With r2SCAN ΔSCF, we obtain for a Hf atom (bonded to 5 O at 2.03 to 2.12 Å and 2 Pt at 2.95 to 3.15 Å; 4.2 Å from the defect's centre; 2.7 Å into the amorphous HfO2 from the electrode's outer plane) at H on O's site (1.9 Å into the amorphous HfO2 from the electrode's outer plane) in a stack of amorphous HfO2 film between (111)-oriented platinum electrodes (remark: atoms' shifts narrowly missed their lab check; one small model of the interface; the stack has a lower, rebuilt form; includes a wider rearrangement of the stack; atoms move off their sites; the oxide's binding energies are probably too high) an offset of the solid's Fermi-referenced Hf 4f binding energy from the vacuum-referenced Hf 4f ionization energy of gaseous HfF4 of -9.64 eV. Calculations on MoO2(CH3)I* → MoO2I* + CH3* on Mo(111) with RPBE//rev-vdW-DF2 (remark: this method puts whole depositions too far uphill; a pose with a barely broken bond is lower) yield a reaction energy at infinite separation of the adsorbed species of -0.42 eV.